formula & space group & system & functional & theoretical min. direct gap [eV] \\
\hline
KTlO$_2$ & #194 & in the KInO$_2$ lattice & LDA & 1.343 \\
BaHfV$_2$O$_8$ & #164 & - & r²SCAN & 3.542 \\